First-principles data

## V_O in a-In-Zn-O (In:Zn = 1:2), site average
HISS results
remark: a learned potential made the glass; not checked against measurements; leaves out sites that trap nothing, so probably too deep for the whole film; some of its traps are shallow in r2SCAN, and may ionise in a larger cell
transition level below conduction band (+2/0): 0.06 eV
transition level below conduction band (+2/0, after any downhill hop at each charge): -0.21 eV
transition level below conduction band (+2/0, with both charges kept at one site): 0.21 eV

## molecule of O₂ occupying an interstice in an amorphous oxide of Ga and Zn in the atomic ratio 1:1, void-adjacent site where it sits as triplet O₂ in charge state 0, one O not bonded to any metal, the other bonded to Zn at 2.39 Å
HSE06 (relaxed in HSE06) results
remark: a learned potential made the glass; not checked against measurements, and a related check on crystals missed; one site in one model
transition level below conduction band (0/-2): 0.86 eV
transition level below conduction band (0/-1): 1.20 eV
transition level below conduction band (-1/-2): 0.53 eV

## nitrogen-on-oxygen substitutional defect in amorphous indium-gallium-zinc oxide (In:Ga:Zn molar ratio of 1:2:1), on a fourfold-coordinated O site with Zn (1.93, 1.94, 2.01 Å) and Ga (2.02 Å) neighbors in the pristine host
HISS results
remark: a learned potential made the glass; not checked against measurements, and a related check on crystals missed; one site in one model
transition level below conduction band (+1/-1): 1.39 eV
transition level above valence band (+1/-1): 2.11 eV

## interstitial O₂ molecule in amorphous In-Ga-Zn oxide (In:Ga:Zn = 3:2:1), void-adjacent site, q = 0 geometry: triplet O₂, d(O–In) = 2.63 Å, no metal bond on the second O
DFT-HSE06 results
remark: a learned potential made the glass; not checked against measurements, and a related check on crystals missed; one site in one model
transition level below conduction band (0/-2): 0.57 eV
transition level below conduction band (0/-1): 1.01 eV
transition level below conduction band (-1/-2): 0.14 eV

## holes self-trapped as a peroxide in the +2 charge state in amorphous indium zinc oxide (In:Zn atomic ratio 1:1), within a few angstroms of a valence-band-edge oxygen atom, originally with zinc neighbors at 1.95, 1.97 and 2.00 Å and one indium at 2.23 Å
DD-PBE0 results
remark: a learned potential made the glass; not checked against measurements, and a related check on crystals missed; one site in one model
transition level below conduction band (+2/0): 1.72 eV
transition level above valence band (+2/0): 0.87 eV

## nitrogen-on-oxygen substitutional defect in amorphous indium-gallium-zinc oxide (In:Ga:Zn molar ratio of 2:1:2), O site originally coordinated by Ga (1.80 Å), Zn (1.96 Å) and In (2.10 Å)
HSE06 (relaxed in HSE06) results
remark: a learned potential made the glass; not checked against measurements, and a related check on crystals missed; the RPA puts such levels lower in energy; one site in one model
transition level below conduction band (+1/-1): 0.87 eV

## substitutional N on the O site in amorphous In-Ga-O (In:Ga = 1:1), O site originally coordinated by two Ga at 1.82 and 2.01 Å and two In at 2.16 and 2.20 Å
DFT-HSE06 results
remark: a learned potential made the glass; not checked against measurements, and a related check on crystals missed; a single hole may be bound too weakly; one site in one model; includes a lasting rearrangement of the glass
transition level below conduction band (0/-1): 0.71 eV
transition level above valence band (0/-1): 1.85 eV

## O interstitial in amorphous In-Ga-O (In:Ga = 2:1), where the defect of charge 0 is a peroxide species, first O coordinated to Ga at 2.07 Å and In at 2.31 and 2.55 Å, second to In at 2.14 and 2.19 Å
HSE06 (relaxed in HSE06) results
remark: a learned potential made the glass; not checked against measurements, and a related check on crystals missed; one site in one model
transition level below conduction band (0/-1): 0.09 eV
transition level below conduction band (-1/-2): 1.28 eV
transition level above valence band (0/-2): 1.86 eV
transition level above valence band (0/-1): 2.46 eV
transition level above valence band (-1/-2): 1.27 eV

## amorphous InGaZnO₄ (quenching rate = 270 K/ps) with one O atom replaced by N, on a fourfold-coordinated O site with Zn (1.89, 1.95, 2.10 Å) and In (2.17 Å) neighbors in the pristine host
DD-PBE0 results
remark: a learned potential made the glass; not checked against measurements, and a related check on crystals missed; a single hole may be bound too weakly; one site in one model
transition level below conduction band (+1/0): 1.20 eV
transition level below conduction band (0/-1): 1.63 eV
transition level above valence band (+1/0): 2.20 eV
transition level above valence band (0/-1): 1.77 eV

## N on O's site in amorphous In-Ga-Zn oxide (In:Ga:Zn = 5:1:3), at an O site originally bonded to In at 2.07 Å, Zn at 2.15 Å, In at 2.23 Å, In at 2.34 Å
HSE06 (relaxed in HSE06) results
remark: a learned potential made the glass; not checked against measurements, and a related check on crystals missed; one site in one model; may include the glass's own relaxation
transition level below conduction band (+1/0): 0.73 eV
transition level below conduction band (0/-1): 0.17 eV
transition level above valence band (+1/-1): 1.83 eV
transition level above valence band (+1/0): 1.55 eV
transition level above valence band (0/-1): 2.10 eV

## interstitial hydrogen in amorphous indium gallium zinc oxide (In:Ga:Zn = 1:3:6), N = 154 atoms, sample 4
DFT-r2SCAN results
remark: a learned potential made the glass; not checked against measurements; the RPA puts such levels lower in energy
transition level below conduction band (+1/-1, between each charge's most stable site, counting only the hydride at -1): -0.41 eV

## nitrogen-on-oxygen substitutional defect in amorphous indium-gallium-zinc oxide (In:Ga:Zn molar ratio of 1:3:2), on a host O site, original nearest neighbours Ga (1.86 Å), Ga (1.89 Å) and In (2.19 Å)
DFT-r2SCAN results
remark: a learned potential made the glass; not checked against measurements, and a related check on crystals missed; the RPA puts such levels lower in energy; one site in one model; includes a lasting rearrangement of the glass
transition level below conduction band (+1/-1): 1.04 eV